DFT results

- Ti at the (11-23)[1-100] symmetric tilt grain boundary in hcp Ru, substituting for Ru 2.0 Å from the boundary plane, one solute atom per 0.83 nm²: r²SCAN (remark: this method missed its lab check) segregation energy from a substitutional site in bulk Ru (negative if bound) -0.10 eV